1. transition state for the gas-phase ligand-exchange reaction YCl3 + SiH2Cl2 → YHCl2 + SiHCl3, reaction step 1 of 2 on the singlet potential energy surface: ωB97X-D3(BJ) Y-Cl distance (bond that the reaction breaks) 2.62 Å, Y-Cl Mayer bond order (bond that the reaction breaks) 0.53, Si-H distance (bond that the reaction breaks) 1.54 Å, Si-H Mayer bond order (bond that the reaction breaks) 0.74, Y-H distance (bond that the reaction forms) 2.23 Å, Y-H Mayer bond order (bond that the reaction forms) 0.18